Computed values

Task: estimate the LDA result for bismuth at the antimony position (BiSb) (site 2 of 3) in GeSb3Se6 [P1] (1 in 9) (remark: doubtful: the cells may differ in a second way, such as a distortion that only some of them made, so their differences needn't come from the stated change).
Answer: density of states within about 0.4 eV of the Fermi level 0.480 states/eV per atom